Computed values

HSE06@PBE gives a 2D sheet of WMo2S6 (space group Cm, No. 8) (1 monolayer) an electron affinity χ of 3.62 eV.

DFT (PBE) predicts that a 2D sheet of In2TeSe (remark: doubtful: it includes the strain energy of another functional's geometry) has an E_f of -0.42 eV atom⁻¹.

DFT (PBEsol) predicts that CsAg2I3 (space group Cmcm) has an E_f of -0.83 eV atom⁻¹.

DFT (PBEsol) predicts that orthorhombic calcium titanium oxide(100) (space group Pnma, No. 62) (5.4 Å slab) has a specific surface energy of 1.02 J m-2.

r2SCAN meta-GGA gives the neutral N vacancy in Nb2CN (space group R-3m, No. 166) (cell size N_atoms = 28) an average outward displacement of the defect's nearest neighbors of 0.020 Å and a maximum host-atom displacement of 0.069 Å.

DFT-LDA gives TiCo6Ge6 (space group P6/mmm, No. 191) (remark: doubtful: it includes the strain energy of another functional's geometry) an E_f of -0.29 eV atom⁻¹.

DFT (PBE) predicts that the (10-10) surface of MnPtTe2 (space group P-3m1) (11.1 Å film) has a DOS within ~0.2 eV of EF of 0.478 states/eV per atom, a spin polarisation near the Fermi level of 17.01 % and a largest local magnetic moment (spin contribution) of 4.177 μ_B.

DFT (PBEsol) predicts that a N-for-O substitution (next to 2 Ga and 2 In) in InGaO3 (space group R32, No. 155) (16.7% N substitution) has a total spin moment ms of the cell of 1 μ_B and a largest local magnetic moment (spin contribution) of 0.488 μ_B.

DFT (PBE) predicts that a Cl-for-S substitution in sulvanite-type copper tantalum sulfide (1 out of 16) has a total spin moment ms of the cell of 0.982 μ_B and a largest local magnetic moment (spin contribution) of 0.383 μ_B.

DFT (PBEsol) gives lutetium(III) oxide(0001) (space group P-3m1, No. 164) (16.9 Å slab) a VBM depth below vacuum of 6.69 eV.

DFT (PBE) predicts that BaSrPb6 (space group Fm-3m) has a mean atomic volume of 33.0 Å³/atom.

DFT (PBEsol) predicts that the (11-20) surface of Ti2CS (space group P63/mmc) (6.3 Å film) has a DOS within ~0.2 eV of EF of 0.526 states/eV per atom.

DFT (PBE) gives a slab model of the (10-10) surface of ditantalum carbide (approximately 8 Å thick, with V on the outermost Ta sites) a DOS within ~0.2 eV of EF of 0.699 states/eV per atom, a spin polarisation near the Fermi level of 16.24 % and a largest local magnetic moment (spin contribution) of 1.188 μ_B.

DFT (PBE) predicts that a 2D sheet of SnGeS4 has a VBM depth below vacuum of 5.83 eV.

PET-OMat-S (machine-learned potential) gives a neutral Al-on-Ni antisite (8-fold site) in Ru2CoNi3Al6 (space group Cmmm) (36-atom cell, from the pure elements) a ΔEf of 1.53 eV.

DFT (PBE) predicts that a neutral Ti vacancy in NaTiSi2O6 (space group C2/c) (40-atom cell) has a total spin moment ms of the cell of 0.001 μ_B and a largest local magnetic moment (spin contribution) of 0.000 μ_B.

DFT (PBE) gives a Mg-for-Ga substitution (site 2 of 3) in Ga3Al4As7 (space group Cm, No. 8) (1 out of 9) (remark: doubtful) an energy of substitution of 0.46 eV.

WC gives the neutral Zn vacancy (site 2 of 2) in Mg3CdZn2O6 (space group Pm, No. 6) (cell size N_atoms = 24) a total spin moment ms of the cell of 2 μ_B and a largest local magnetic moment (spin contribution) of 0.280 μ_B.

DFT (PBEsol) gives the (111) surface of PtIn2 (space group Fm-3m) (3.7 Å film) a work function φ of 3.83 eV.

optB88-vdW predicts that RuCoIrNiSi8 (space group P2/m, No. 10) (remark: doubtful: it includes the strain energy of another functional's geometry) has a formation energy referenced to the Cmmm phases of RuCo2NiSi8 and RuIr2NiSi8 of 8.781 meV/atom.

DFT (PBEsol) gives Fe5Ni2(100) (space group C2/m, No. 12) (8.2 Å slab) a magnetization M of 2.02 μ_B/atom.

DFT-LDA predicts that β-elemental tin(100) (17.8 Å slab) (remark: doubtful: the k-mesh, or the interpolation on it, may be too coarse) has a DOS within ~0.2 eV of EF of 0.518 states/eV per atom.

DFT (PBE) predicts that the (010) surface of BaLaBi (space group Imm2) (7.8 Å film) has a mean nearest-neighbour (NN) spacing of 3.484 Å, a z_max − z_min of the slab's atomic positions of 6.336 Å and a shortest nearest-neighbor distance of 3.360 Å.

PBE+D3(BJ) predicts that a Br-for-Te substitution (site 2 of 6) in HfZrSeTe3 (space group P3m1, No. 156) (1 out of 18) has an energy of substitution of -0.87 eV.